First-principles data

formula; symmetry; functional; remark; result
Gd3 In1 Na2 S6; No. 12; r²SCAN; -; "hole mass (harmonic mean over directions) 0.857 m_e; shear modulus (Hill average) 26.44 GPa; Young's modulus (Hill average) 66.41 GPa; largest spin moment on one atom 7.000 μB; Poisson's ratio (Hill average) 0.256; longitudinal speed of sound in a polycrystal 4.165 km/s"
NaCaAsO4; I-4; r²SCAN; doubtful: two programs disagree under PBEsol; hole mass (harmonic mean over directions) 6.582 m_e
Ge4 Si1 Sn1; No. 44; r²SCAN; doubtful: the gap is so narrow that the bands may be inverted; hole mass (harmonic mean over directions) 0.050 m_e
O3 Sr2 Zn1; No. 62; r²SCAN; -; hole mass (harmonic mean over directions) 1.249 m_e